Compound	Symmetry	Case	Method	Remark	Work function [eV]
tetragonal ordered FeSe₀.₅Te₀.₅	P4mm, tetragonal	isolated sheet, 4 ML	LDA	doubtful	4.27